{"formula": "Pd2NiCo", "sg": "P-6m2, hexagonal", "xc": "SevenNet-l3i5 (machine-learned potential)", "Hill-averaged shear modulus G_H [GPa]": 55.24, "Young's modulus E in the Hill approximation [GPa]": 149.7, "C11 [GPa]": 248.6, "C12 [GPa]": 143.0, "C13 [GPa]": 117.4, "C33 [GPa]": 292.4}
{"formula": "Hf3S4Te2", "sg": "P3m1", "xc": "r²SCAN+D3(BJ)", "formation energy from the elements [eV atom⁻¹]": -1.57}
{"formula": "HfIrSi", "sg": "Pnma", "xc": "optB88-vdW", "DOS within ~0.4 eV of E_F [states/eV per atom]": 0.506}
{"formula": "ReNb8", "sg": "I4/mmm, tetragonal", "case": "external pressure of 16 GPa", "xc": "PBEsol", "DOS within ~0.2 eV of E_F [states/eV per atom]": 0.978}
{"formula": "Al5InN6", "sg": "P3m1, trigonal", "case": "under biaxial strain of -1% in the (0001) plane", "xc": "HSE06@PBE", "calculated lowest direct band-gap energy E_dir [eV]": 2.532}
{"formula": "ScInN2", "sg": "Pmc2_1, orthorhombic", "xc": "r2SCAN", "harmonic mean of the directional hole effective masses [m₀]": 1.616, "Hill-averaged shear modulus G_H [GPa]": 47.45, "Young's modulus E in the Hill approximation [GPa]": 128.0, "isotropic Poisson ratio (VRH)": 0.349, "v_L (polycrystal) [km s⁻¹]": 6.281}
{"formula": "SnSiO3", "sg": "Cmcm, orthorhombic", "xc": "r2SCAN", "strong-absorption edge at α = 10 × 10⁴ cm⁻¹ [eV]": 0.315, "spectral reflectance at 589 nm [%]": 3.193, "refractive index at 589 nm": 1.373, "Im(ñ) at 589 nm": 0.205, "refractive index at 193 nm": 1.982, "Im(ñ) at 193 nm": 0.955}
{"formula": "Al2TeSe", "sg": "Ima2, orthorhombic", "xc": "PET-MAD-S 1.6 (machine-learned potential)", "remark": "doubtful: it relaxed to a cell whose proportions differ from the given one's by over 8%", "Γ-point frequency of the computational cell's topmost phonon branch [1/cm]": 407.1}